DFT results

orthorhombic MnMoSc [Imma]
functional: r2SCAN meta-GGA
mean Bader charge (Sc): 1.46 e
mean Bader charge (Mo): -0.97 e
mean Bader charge (Mn): -0.50 e